Simulation summary

LaY(BO3)2 (P21/c), temperature: 300 | DFT (r2SCAN) | r2SCAN phonon thermal conductivity κph in the direction of best heat conduction at room temperature: 1.84 W m⁻¹ K⁻¹ | κL (avg., isotopically pure, 300 K, r2SCAN-BTE): 1.92 W m⁻¹ K⁻¹ | Γ_4ph/Γ_total of heat-carrying phonons at room temperature (r2SCAN, BTE): 14.5 % | r2SCAN BTE mean free path Λ50 at 50% thermal conductivity accumulation at room temperature: 9.4 nm | BTE-calculated LTC along the a axis at room temperature using r2SCAN: 1.84 W m⁻¹ K⁻¹ | BTE-calculated b-direction phonon thermal conductivity κph at room temperature in r2SCAN: 1.76 W m⁻¹ K⁻¹
Ca2PbGe2SiO9 (P-1), temperature: 300 | DFT (r2SCAN) | r2SCAN phonon thermal conductivity κph in the direction of best heat conduction at room temperature: 2.09 W m⁻¹ K⁻¹ | κL (avg., isotopically pure, 300 K, r2SCAN-BTE): 1.65 W m⁻¹ K⁻¹ | Γ_4ph/Γ_total of heat-carrying phonons at room temperature (r2SCAN, BTE): 10.4 % | r2SCAN BTE mean free path Λ50 at 50% thermal conductivity accumulation at room temperature: 17.9 nm | BTE-calculated LTC along the a axis at room temperature using r2SCAN: 1.56 W m⁻¹ K⁻¹ | BTE-calculated b-direction phonon thermal conductivity κph at room temperature in r2SCAN: 1.45 W m⁻¹ K⁻¹
Ba₂Si₃O₆(TeO₃)₂ (P2₁3, cubic), temperature: 300 | DFT (r2SCAN) | r2SCAN phonon thermal conductivity κph in the direction of best heat conduction at room temperature: 1.36 W m⁻¹ K⁻¹ | κL (avg., isotopically pure, 300 K, r2SCAN-BTE): 1.37 W m⁻¹ K⁻¹ | Γ_4ph/Γ_total of heat-carrying phonons at room temperature (r2SCAN, BTE): 14.9 % | r2SCAN BTE mean free path Λ50 at 50% thermal conductivity accumulation at room temperature: 30.2 nm | BTE-calculated LTC along the a axis at room temperature using r2SCAN: 1.36 W m⁻¹ K⁻¹ | BTE-calculated b-direction phonon thermal conductivity κph at room temperature in r2SCAN: 1.36 W m⁻¹ K⁻¹
CaTeO3 (Pnma), temperature: 300 | DFT (r2SCAN) | r2SCAN phonon thermal conductivity κph in the direction of best heat conduction at room temperature: 4.89 W m⁻¹ K⁻¹ | κL (avg., isotopically pure, 300 K, r2SCAN-BTE): 4.76 W m⁻¹ K⁻¹ | Γ_4ph/Γ_total of heat-carrying phonons at room temperature (r2SCAN, BTE): 4.7 % | r2SCAN BTE mean free path Λ50 at 50% thermal conductivity accumulation at room temperature: 21.5 nm | BTE-calculated LTC along the a axis at room temperature using r2SCAN: 4.54 W m⁻¹ K⁻¹ | BTE-calculated b-direction phonon thermal conductivity κph at room temperature in r2SCAN: 4.89 W m⁻¹ K⁻¹